r²SCAN gives the (1 1 0) surface plane of monoclinic Y$_6$AsN$_2$S$_2$ (C2/m) (10.6 Å thick) a work function of 2.79 eV.
PBEsol gives the (1 1 0) surface plane of tetragonal Sc$_2$IrAl (P4/mmm) (9.3 Å thick) a work function of 4.00 eV.
r2SCAN+SOC predicts that the (10$\bar{1}$0) surface plane of hexagonal Ca$_2$Mg$_6$Y (P6/mmm) (7.9 Å thick) has a work function of 3.40 eV.
HSE06 predicts that the (1 0 1) surface plane of tetragonal TaW$_4$Mo$_5$ (P4/mmm) (9.3 Å thick) has a work function of 3.81 eV.
PBEsol gives the (10-10) surface of LaNiAl4Ge2 (R-3m) (5.9 Å film) a work function of 4.07 eV.
HSE06 predicts that a thin (010)-oriented layer of Ni$_5$Al (roughly 11 Å in thickness, a {110} face of the cubic parent, outermost nickel substituted with copper) (remark: doubtful) has a work function of 4.29 eV.
PBEsol gives the (10$\bar{1}$0) surface plane of trigonal Y$_3$AsS$_2$ (P$\bar{3}$m1) (10.2 Å thick) a work function of 3.40 eV.
PBEsol predicts that the (1 1 0) surface plane of tetragonal MgSc$_3$Ru$_2$ (P4/mmm) (6.8 Å thick) has a work function of 3.94 eV.
rev-vdW-DF2 predicts that the (0 1 0) surface plane of monoclinic Hf$_2$Mo$_3$Si$_4$ (P2$_1$/c) (13.4 Å thick) has a work function of 4.13 eV.
r²SCAN gives the (1 0 0) surface plane of tetragonal HfTaC$_2$ (P4/nmm) (4.8 Å thick) a work function of 3.74 eV.
r2SCAN-L gives a 2D slab of rhombohedral Sc$_2$PTe$_2$ (R$\bar{3}$m) (1L) a work function of 5.56 eV.
r²SCAN gives the (1 0 0) surface plane of monoclinic Ru$_2$CuAl$_6$ (C2/m) (4.2 Å thick) a work function of 3.62 eV.